DFT results

Task: estimate the LAK on r2SCAN geometries result for a Ga atom (neighbours O at 1.87, 1.88, 1.89 and 2.28 Å; H at 1.69 Å; nearest metal Ga at 2.83 Å; 1.69 Å from the defect) at an O vacancy holding one H (charge 0; as H on metal; the missing O was bonded to 3 Ga; nearest metals Ga at 1.7 Å, Ga at 2.0 Å, Ga at 2.2 Å, Ga at 3.0 Å and Ga at 3.4 Å) in Ga2O3 (amorphous) (remark: not checked against measurements; a learned potential made the glass; the isotropic part lacks core polarization; this form is never the stable one in HSE06).
Answer: ⁶⁹Ga isotropic hyperfine coupling constant 707 MHz, smallest-magnitude ⁶⁹Ga A-tensor principal value 679 MHz, ⁶⁹Ga hyperfine coupling Ayy (intermediate-magnitude principal value) 682 MHz and gallium-69 principal hyperfine parameter A of largest magnitude 759 MHz

Task: estimate the HSE06 on r2SCAN geometries result for the metal with the most spin at interstitial H (charge 0; with a neutral H atom or a hole on O) in amorphous ternary oxide containing indium and gallium in a mole ratio of 1 to 5 (remark: not checked against measurements; a learned potential made the glass; this method's Ga and In couplings were 30 to 70% too small in two measured radicals; the isotropic part lacks core polarization; such forms are almost never the stable ones; most sites aren't minima in HSE06).
Answer: isotropic ⁶⁹Ga hyperfine coupling (mean over 5 sites where that is Ga) -84.0 MHz, isotropic ⁶⁹Ga hyperfine coupling (lowest of 5 sites where that is Ga) -123 MHz, isotropic ⁶⁹Ga hyperfine coupling (highest of 5 sites where that is Ga) 14.0 MHz and scatter (1σ) of the isotropic ⁶⁹Ga hyperfine coupling (over 5 sites where that is Ga) 57.0 MHz

Q: What does LAK on r2SCAN geometries give for a Ga atom (neighbours O at 1.80, 1.81, 1.87 and 1.95 Å; nearest metal Ga at 3.10 Å; 3.39 Å from the defect) at interstitial H (charge 0; as H on metal; nearest metals Zn at 1.7 Å, Zn at 2.8 Å, Ga at 3.2 Å, Ga at 3.3 Å and Ga at 3.4 Å) in amorphous ternary oxide containing gallium and zinc in a mole ratio of 2 to 1 (remark: a learned potential made the glass; the isotropic part lacks core polarization; this form is never the stable one in HSE06)?
A: The ⁶⁹Ga isotropic hyperfine coupling constant is -12.4 MHz, the smallest-magnitude ⁶⁹Ga A-tensor principal value is -11.4 MHz, the ⁶⁹Ga hyperfine coupling Ayy (intermediate-magnitude principal value) is -12.7 MHz and the gallium-69 principal hyperfine parameter A of largest magnitude is -13.0 MHz.

Q: What does HSE06 on r2SCAN geometries give for a Ga atom (neighbours O at 1.89, 1.90, 1.96 and 2.30 Å; nearest metal Zn at 2.78 Å; 1.51 Å from the defect) with the most spin in its sphere at an O vacancy (charge +1; the missing O was bonded to 1 Ga and 2 Zn; nearest metals Ga at 1.5 Å, Zn at 2.0 Å, Zn at 2.0 Å, Ga at 2.9 Å and Ga at 3.0 Å) in a-InGaZnO4 (cooling rate 3 K/ps) (remark: not checked against measurements; a learned potential made the glass; this method's Ga and In couplings were 30 to 70% too small in two measured radicals; the isotropic part lacks core polarization; this form is never the stable one in HSE06)?
A: The ⁶⁹Ga isotropic hyperfine coupling constant is 2028 MHz, the smallest-magnitude ⁶⁹Ga A-tensor principal value is 1960 MHz, the ⁶⁹Ga hyperfine coupling Ayy (intermediate-magnitude principal value) is 1964 MHz and the gallium-69 principal hyperfine parameter A of largest magnitude is 2159 MHz.

Task: estimate the HSE06 on r2SCAN geometries result for a Ga atom (neighbours O at 1.86, 1.87, 1.91 and 1.91 Å; nearest metal Ga at 2.84 Å; 1.83 Å from the defect) at an O vacancy (charge +1; the missing O was bonded to 3 Ga; nearest metals Ga at 1.7 Å, Ga at 1.8 Å, Ga at 2.3 Å, Ga at 3.4 Å and Ga at 3.4 Å) in amorphous ternary oxide containing gallium and zinc in a mole ratio of 5 to 1 (remark: not checked against measurements; a learned potential made the glass; this method's Ga and In couplings were 30 to 70% too small in two measured radicals; the isotropic part lacks core polarization; this form is never the stable one in HSE06).
Answer: ⁶⁹Ga isotropic hyperfine coupling constant 332 MHz, smallest-magnitude ⁶⁹Ga A-tensor principal value 302 MHz, ⁶⁹Ga hyperfine coupling Ayy (intermediate-magnitude principal value) 306 MHz and gallium-69 principal hyperfine parameter A of largest magnitude 389 MHz

Task: estimate the LAK on r2SCAN geometries result for a Ga atom (neighbours O at 1.81, 1.86, 1.87 and 1.91 Å; nearest metal Ga at 3.05 Å; 4.68 Å from the defect) at an O vacancy (charge +1; the missing O was bonded to 1 Ga and 3 Zn; nearest metals Ga at 1.8 Å, Zn at 2.1 Å, Zn at 2.7 Å, Ga at 2.8 Å and Zn at 3.1 Å) in amorphous ternary oxide containing gallium and zinc in a mole ratio of 1 to 1 (remark: not checked against measurements; a learned potential made the glass; the isotropic part lacks core polarization; this form is never the stable one in HSE06).
Answer: ⁶⁹Ga isotropic hyperfine coupling constant 45.6 MHz, smallest-magnitude ⁶⁹Ga A-tensor principal value 43.0 MHz, ⁶⁹Ga hyperfine coupling Ayy (intermediate-magnitude principal value) 43.6 MHz and gallium-69 principal hyperfine parameter A of largest magnitude 50.3 MHz

Q: What does HSE06 on r2SCAN geometries give for a Ga atom (neighbours O at 1.85, 1.86, 1.88 and 1.89 Å; nearest metal Ga at 2.95 Å; 5.09 Å from the defect) at an O vacancy holding one H (charge 0; as H on metal; the missing O was bonded to 1 Ga and 3 Zn; nearest metals Zn at 1.5 Å, Ga at 2.1 Å, Zn at 2.6 Å, Zn at 3.1 Å and Ga at 3.2 Å) in amorphous In-Ga-Zn oxide (In:Ga:Zn = 1:3:6) (remark: not checked against measurements; a learned potential made the glass; this method's Ga and In couplings were 30 to 70% too small in two measured radicals; the isotropic part lacks core polarization; this form is never the stable one in HSE06)?
A: The ⁶⁹Ga isotropic hyperfine coupling constant is 19.8 MHz, the smallest-magnitude ⁶⁹Ga A-tensor principal value is 18.8 MHz, the ⁶⁹Ga hyperfine coupling Ayy (intermediate-magnitude principal value) is 19.3 MHz and the gallium-69 principal hyperfine parameter A of largest magnitude is 21.3 MHz.

Task: estimate the LAK on r2SCAN geometries result for a Ga atom (neighbours O at 1.84, 1.85, 1.86 and 1.92 Å; nearest metal Zn at 2.82 Å; 4.86 Å from the defect) at an O vacancy holding one H (charge 0; as H on metal; the missing O was bonded to 1 Ga and 3 Zn; nearest metals Zn at 1.4 Å, Ga at 1.8 Å, Ga at 3.2 Å, Zn at 3.4 Å and Ga at 3.6 Å) in amorphous In-Ga-Zn oxide (In:Ga:Zn = 1:3:2) (remark: not checked against measurements; a learned potential made the glass; the isotropic part lacks core polarization; this form is never the stable one in HSE06).
Answer: ⁶⁹Ga isotropic hyperfine coupling constant 70.9 MHz, smallest-magnitude ⁶⁹Ga A-tensor principal value 67.8 MHz, ⁶⁹Ga hyperfine coupling Ayy (intermediate-magnitude principal value) 67.9 MHz and gallium-69 principal hyperfine parameter A of largest magnitude 77.0 MHz